DFT results

At the r²SCAN level, W2IrCo (I4/mmm) shows a basal-plane ρλ of 7.754 10⁻¹⁶ Ω m² and a c-axis resistivity–mean free path product of 9.530 10⁻¹⁶ Ω m². At the r²SCAN level, gahnite (zinc aluminate) (-2.25% uniaxial strain along [110]) shows an E_strain of 4.551 meV per atom and a uniaxial stress σ (positive in tension) of -6.926 GPa. According to vdW-DF3-opt1, Ta3Se2 (I4/mmm) has a D(E) averaged from about 0.4 eV below to about 0.4 eV above EF of 0.530 states/eV per atom. According to OFR2, Zn2SnSe4 (I-4) has an enthalpy of formation of -0.57 eV/atom. According to r²SCAN, LiAgPb2Cl6 (R3) has a conduction-band effective mass of 1.41 m0. According to BEEF-vdW, LaYTl2Te2S2 (P2/m) has a conduction-band effective mass of 1.00 m0. According to GGA-PBEsol, Mg5Co (P4/mmm) has a room-temperature resistivity of 6.9 micro-ohm cm. According to HSE06+D3(BJ), BiSb3Te4I4 (P3m1) has a conduction-band effective mass of 0.49 m0. At the r²SCAN level, ordered AgAlS0.5Te0.5Se (C2) (-1% biaxial strain in the (001) plane) (remark: without LO-TO splitting) shows a highest optical phonon frequency at Γ of 419 cm-1. At the r²SCAN level, CuSc2O (R3m) shows a D(E) averaged from about 0.2 eV below to about 0.2 eV above EF of 0.666 states/eV per atom and a ⟨vF⟩ of 2.322 10⁵ m/s. At the rSCAN level, KRb3Ge2As4 (Cm) (remark: doubtful: it includes the strain energy of another functional's geometry) shows a mixing energy relative to Rb2GeAs2 and K2GeAs2 in the Ibam structure of 2.357 meV per atom. According to r²SCAN, KRhSe2 (R3m) has a lowest optical phonon frequency at Γ (imaginary shown as negative) of 101.7 cm-1.